Relaxed structures from a DFT study of Zr at the Σ7 (321)[-111] symmetric tilt grain boundary in fcc Cu

They can include metastable forms and reference structures, such as a clean host or a free molecule. Learned potentials proposed many of the starting structures, and made any amorphous part.

A slab (Cu199Zr), relaxed in r2SCAN with the first 32 atoms held:
200
Lattice="8.2576 -3.8621 0 8.2576 7.7243 0 0 0 36.37" pbc="T T F"
Cu 4.974 -0.899 16.291
Cu 11.168 -0.899 16.291
Cu 9.103 2.963 16.291
Cu 15.297 2.963 16.291
Cu 6.921 -2.365 17.173
Cu 4.856 1.497 17.173
Cu 11.05 1.497 17.173
Cu 8.985 5.359 17.173
Cu 0.884 0.216 17.443
Cu 7.078 0.216 17.443
Cu 5.014 4.078 17.443
Cu 11.207 4.078 17.443
Cu 2.869 -1.207 17.562
Cu 9.063 -1.207 17.562
Cu 6.998 2.655 17.562
Cu 13.192 2.655 17.562
Cu 5.237 -0.889 18.631
Cu 11.431 -0.889 18.631
Cu 9.366 2.973 18.631
Cu 15.559 2.973 18.631
Cu 3.312 0.571 19.028
Cu 9.506 0.571 19.028
Cu 7.441 4.433 19.028
Cu 13.635 4.433 19.028
Cu 9.502 -2.153 19.629
Cu 7.438 1.709 19.629
Cu 13.631 1.709 19.629
Cu 11.566 5.571 19.629
Cu 7.442 -0.772 19.793
Cu 5.377 3.09 19.793
Cu 11.571 3.09 19.793
Cu 9.506 6.952 19.793
Cu 9.112 -2.841 6.507
Cu 7.047 1.021 6.508
Cu 13.24 1.021 6.508
Cu 11.176 4.883 6.507
Cu 2.885 -0.374 6.9
Cu 9.079 -0.374 6.9
Cu 7.014 3.488 6.901
Cu 13.208 3.488 6.899
Cu 4.95 -1.745 7.309
Cu 2.886 2.117 7.31
Cu 9.079 2.117 7.31
Cu 7.015 5.979 7.31
Cu 7.003 -3.139 7.753
Cu 4.938 0.723 7.754
Cu 11.132 0.723 7.754
Cu 9.068 4.586 7.754
Cu 6.99 -0.69 8.221
Cu 4.926 3.172 8.221
Cu 11.119 3.172 8.221
Cu 9.055 7.034 8.221
Cu 9.06 -2.031 8.762
Cu 6.996 1.831 8.762
Cu 13.189 1.831 8.762
Cu 11.125 5.693 8.762
Cu 2.886 0.46 9.225
Cu 9.079 0.46 9.225
Cu 7.014 4.322 9.225
Cu 13.208 4.322 9.225
Cu 4.955 -0.919 9.695
Cu 11.149 -0.92 9.695
Cu 9.084 2.943 9.695
Cu 15.278 2.943 9.695
Cu 7.016 -2.303 10.171
Cu 4.952 1.559 10.172
Cu 11.145 1.56 10.172
Cu 9.081 5.422 10.172
Cu 0.828 0.166 10.642
Cu 7.021 0.166 10.642
Cu 4.956 4.028 10.642
Cu 11.15 4.028 10.642
Cu 2.895 -1.209 11.13
Cu 9.089 -1.209 11.13
Cu 7.024 2.653 11.13
Cu 13.217 2.653 11.129
Cu 2.896 1.278 11.598
Cu 9.089 1.278 11.597
Cu 7.024 5.14 11.597
Cu 13.218 5.14 11.597
Cu 4.959 -0.094 12.081
Cu 11.152 -0.094 12.08
Cu 9.088 3.768 12.08
Cu 15.281 3.768 12.08
Cu 7.031 -1.478 12.572
Cu 4.966 2.384 12.573
Cu 11.16 2.384 12.573
Cu 9.095 6.246 12.573
Cu 9.09 -2.877 13.033
Cu 7.025 0.985 13.033
Cu 13.219 0.986 13.033
Cu 11.155 4.848 13.033
Cu 2.896 -0.373 13.523
Cu 9.089 -0.372 13.523
Cu 7.025 3.489 13.523
Cu 13.218 3.49 13.522
Cu 4.97 -1.743 13.963
Cu 2.905 2.119 13.963
Cu 9.099 2.119 13.963
Cu 7.035 5.981 13.962
Cu 7.026 -3.118 14.479
Cu 4.961 0.745 14.481
Cu 11.155 0.744 14.481
Cu 9.091 4.607 14.481
Cu 7.051 -0.684 15.019
Cu 4.988 3.179 15.02
Cu 11.181 3.179 15.02
Cu 9.116 7.041 15.021
Cu 9.08 -2.076 15.37
Cu 7.017 1.785 15.37
Cu 13.21 1.786 15.37
Cu 11.146 5.648 15.37
Cu 2.907 0.519 15.898
Cu 9.1 0.519 15.898
Cu 7.036 4.381 15.897
Cu 13.23 4.38 15.897
Cu 7.444 -3.174 20.477
Cu 5.38 0.686 20.478
Cu 11.573 0.687 20.477
Cu 9.509 4.549 20.475
Cu 5.398 -1.774 20.984
Cu 3.331 2.088 20.98
Cu 9.526 2.088 20.979
Cu 7.463 5.952 20.98
Cu 3.301 -0.412 21.392
Cu 9.49 -0.413 21.387
Cu 7.425 3.449 21.387
Cu 13.622 3.451 21.39
Cu 1.248 0.924 21.914
Cu 7.439 0.921 21.914
Cu 5.376 4.789 21.918
Cu 11.575 4.788 21.917
Cu 5.384 2.338 22.348
Cu 11.582 2.34 22.349
Cu 9.52 6.202 22.345
Cu 7.451 -1.522 22.35
Cu 5.369 -0.143 22.874
Cu 11.56 -0.143 22.864
Cu 9.5 3.722 22.86
Cu 15.693 3.723 22.869
Cu 3.311 1.233 23.338
Cu 9.503 1.231 23.329
Cu 7.44 5.094 23.328
Cu 13.638 5.096 23.346
Cu 3.31 -1.251 23.799
Cu 9.497 -1.254 23.791
Cu 7.433 2.606 23.787
Cu 13.63 2.616 23.796
Cu 1.247 0.122 24.285
Cu 7.436 0.117 24.297
Cu 5.371 3.983 24.289
Cu 11.572 3.987 24.292
Cu 7.437 -2.349 24.773
Cu 5.37 1.506 24.765
Cu 11.567 1.511 24.756
Cu 9.499 5.372 24.751
Cu 3.303 2.884 25.246
Cu 9.499 2.887 25.231
Cu 7.436 6.754 25.244
Cu 5.376 -0.979 25.265
Cu 3.303 0.388 25.73
Cu 9.494 0.397 25.705
Cu 7.432 4.26 25.71
Cu 13.633 4.266 25.745
Cu 9.486 -2.086 26.187
Cu 7.425 1.786 26.184
Cu 13.633 1.792 26.186
Cu 11.563 5.642 26.193
Cu 7.425 -0.695 26.739
Cu 5.368 3.163 26.678
Cu 11.563 3.167 26.675
Cu 9.49 7.007 26.662
Cu 11.585 0.7 27.123
Cu 9.485 4.546 27.131
Cu 7.431 -3.157 27.189
Cu 5.356 0.682 27.157
Cu 3.293 2.045 27.606
Cu 9.472 2.065 27.587
Cu 7.4 5.923 27.609
Cu 5.366 -1.81 27.669
Cu 3.271 -0.489 28.146
Cu 9.531 -0.436 28.063
Cu 7.388 3.445 28.116
Cu 13.583 3.403 28.154
Cu 1.252 0.883 28.581
Cu 7.379 1.048 28.608
Cu 5.335 4.821 28.621
Cu 11.512 4.803 28.596
Cu 11.532 2.336 29.064
Cu 5.338 2.365 29.088
Cu 9.464 6.179 29.073
Zr 7.58 -1.433 29.501
Cu 5.271 -0.101 29.509
Cu 11.534 -0.14 29.47
Cu 15.638 3.626 29.523
Cu 9.469 3.689 29.463
Cu 9.473 1.193 29.845
Cu 3.252 1.28 29.88
Cu 13.561 5.047 29.949
Cu 7.439 5.051 29.894

A slab (Cu199Zr), relaxed in r2SCAN with the first 32 atoms held:
200
Lattice="8.2576 -3.8621 0 8.2576 7.7243 0 0 0 36.37" pbc="T T F"
Cu 4.974 -0.899 16.291
Cu 11.168 -0.899 16.291
Cu 9.103 2.963 16.291
Cu 15.297 2.963 16.291
Cu 6.921 -2.365 17.173
Cu 4.856 1.497 17.173
Cu 11.05 1.497 17.173
Cu 8.985 5.359 17.173
Cu 0.884 0.216 17.443
Cu 7.078 0.216 17.443
Cu 5.014 4.078 17.443
Cu 11.207 4.078 17.443
Cu 2.869 -1.207 17.562
Cu 9.063 -1.207 17.562
Cu 6.998 2.655 17.562
Cu 13.192 2.655 17.562
Cu 5.237 -0.889 18.631
Cu 11.431 -0.889 18.631
Cu 9.366 2.973 18.631
Cu 15.559 2.973 18.631
Cu 3.312 0.571 19.028
Cu 9.506 0.571 19.028
Cu 7.441 4.433 19.028
Cu 13.635 4.433 19.028
Cu 9.502 -2.153 19.629
Cu 7.438 1.709 19.629
Cu 13.631 1.709 19.629
Cu 11.566 5.571 19.629
Cu 7.442 -0.772 19.793
Cu 5.377 3.09 19.793
Cu 11.571 3.09 19.793
Cu 9.506 6.952 19.793
Cu 9.112 -2.84 6.509
Cu 7.048 1.022 6.508
Cu 13.241 1.022 6.508
Cu 11.177 4.883 6.507
Cu 2.887 -0.374 6.901
Cu 9.08 -0.373 6.9
Cu 7.015 3.489 6.9
Cu 13.209 3.489 6.9
Cu 4.951 -1.745 7.31
Cu 2.887 2.117 7.31
Cu 9.08 2.117 7.31
Cu 7.016 5.98 7.31
Cu 7.004 -3.139 7.754
Cu 4.939 0.724 7.755
Cu 11.133 0.724 7.755
Cu 9.069 4.586 7.754
Cu 6.991 -0.69 8.221
Cu 4.926 3.172 8.221
Cu 11.12 3.172 8.221
Cu 9.055 7.034 8.222
Cu 9.061 -2.031 8.762
Cu 6.997 1.831 8.762
Cu 13.19 1.831 8.762
Cu 11.126 5.693 8.762
Cu 2.886 0.46 9.225
Cu 9.08 0.46 9.226
Cu 7.015 4.322 9.226
Cu 13.209 4.322 9.226
Cu 4.956 -0.919 9.695
Cu 11.15 -0.919 9.695
Cu 9.085 2.943 9.696
Cu 15.278 2.943 9.695
Cu 7.017 -2.303 10.171
Cu 4.953 1.56 10.172
Cu 11.146 1.56 10.172
Cu 9.082 5.421 10.172
Cu 0.828 0.166 10.642
Cu 7.022 0.166 10.641
Cu 4.957 4.028 10.642
Cu 11.15 4.028 10.641
Cu 2.896 -1.209 11.129
Cu 9.089 -1.209 11.129
Cu 7.025 2.653 11.13
Cu 13.218 2.653 11.129
Cu 2.897 1.278 11.597
Cu 9.09 1.278 11.598
Cu 7.025 5.141 11.598
Cu 13.219 5.14 11.598
Cu 4.96 -0.094 12.08
Cu 11.153 -0.094 12.081
Cu 9.089 3.768 12.081
Cu 15.282 3.768 12.08
Cu 7.032 -1.478 12.572
Cu 4.967 2.384 12.573
Cu 11.16 2.384 12.573
Cu 9.096 6.247 12.574
Cu 9.091 -2.877 13.034
Cu 7.026 0.985 13.033
Cu 13.22 0.985 13.034
Cu 11.156 4.848 13.032
Cu 2.897 -0.372 13.523
Cu 9.09 -0.373 13.522
Cu 7.026 3.49 13.523
Cu 13.219 3.489 13.523
Cu 4.971 -1.743 13.963
Cu 2.906 2.119 13.963
Cu 9.099 2.119 13.963
Cu 7.035 5.982 13.963
Cu 7.027 -3.118 14.479
Cu 4.962 0.744 14.481
Cu 11.155 0.745 14.482
Cu 9.092 4.607 14.482
Cu 7.052 -0.684 15.02
Cu 4.988 3.178 15.021
Cu 11.181 3.18 15.02
Cu 9.117 7.041 15.022
Cu 9.081 -2.076 15.37
Cu 7.017 1.785 15.37
Cu 13.21 1.785 15.37
Cu 11.148 5.648 15.369
Cu 2.907 0.519 15.898
Cu 9.1 0.518 15.897
Cu 7.036 4.38 15.896
Cu 13.23 4.38 15.896
Cu 7.441 -3.174 20.475
Cu 5.382 0.687 20.476
Cu 11.573 0.689 20.478
Cu 9.507 4.555 20.463
Cu 5.4 -1.773 20.982
Cu 3.336 2.09 20.977
Cu 9.526 2.089 20.977
Cu 7.461 5.951 20.984
Cu 3.302 -0.412 21.388
Cu 9.493 -0.414 21.387
Cu 13.621 3.448 21.39
Cu 7.423 3.451 21.39
Cu 1.246 0.912 21.903
Cu 7.443 0.925 21.916
Cu 5.377 4.789 21.922
Cu 11.574 4.789 21.912
Cu 7.454 -1.52 22.347
Cu 9.518 6.202 22.349
Cu 5.386 2.339 22.351
Cu 11.579 2.34 22.351
Cu 9.497 3.732 22.84
Cu 5.373 -0.141 22.871
Cu 11.566 -0.139 22.868
Cu 15.693 3.723 22.873
Cu 3.306 1.228 23.326
Cu 9.504 1.23 23.328
Cu 7.439 5.092 23.347
Cu 13.641 5.1 23.335
Cu 9.508 -1.268 23.772
Cu 3.312 -1.245 23.792
Cu 7.43 2.612 23.796
Cu 13.631 2.614 23.796
Cu 1.246 0.127 24.291
Cu 7.436 0.121 24.294
Cu 5.373 3.982 24.3
Cu 11.573 3.998 24.274
Cu 7.452 -2.334 24.767
Cu 5.353 1.502 24.758
Cu 11.559 1.518 24.77
Cu 9.502 5.385 24.756
Cu 3.309 2.865 25.238
Cu 9.501 2.909 25.203
Cu 5.375 -0.971 25.265
Cu 7.438 6.748 25.256
Cu 3.297 0.396 25.734
Cu 9.503 0.357 25.695
Cu 13.657 4.282 25.708
Cu 7.444 4.242 25.758
Cu 9.477 -2.067 26.212
Cu 7.402 1.763 26.189
Cu 13.643 1.787 26.187
Cu 11.549 5.662 26.192
Cu 11.631 3.211 26.641
Cu 7.429 -0.671 26.728
Cu 5.393 3.138 26.683
Cu 9.475 7.07 26.677
Cu 11.643 0.641 27.104
Cu 7.396 -3.158 27.158
Cu 5.335 0.68 27.18
Cu 9.47 4.635 27.155
Cu 5.298 -1.809 27.637
Cu 3.245 2.058 27.618
Cu 7.381 5.933 27.632
Zr 9.552 2.054 27.786
Cu 3.215 -0.465 28.162
Cu 7.325 3.433 28.227
Cu 13.562 3.403 28.15
Cu 9.399 -0.564 28.277
Cu 1.149 0.89 28.645
Cu 5.296 4.844 28.634
Cu 11.459 4.783 28.623
Cu 7.321 0.924 28.751
Cu 7.321 -1.545 29.114
Cu 5.29 2.351 29.094
Cu 9.432 6.205 29.103
Cu 11.627 2.429 29.39
Cu 5.232 -0.171 29.525
Cu 11.488 -0.077 29.453
Cu 15.602 3.715 29.504
Cu 9.442 3.776 29.74
Cu 3.234 1.284 29.871
Cu 13.538 5.078 29.896
Cu 7.372 5.154 29.91
Cu 9.468 1.222 30.153
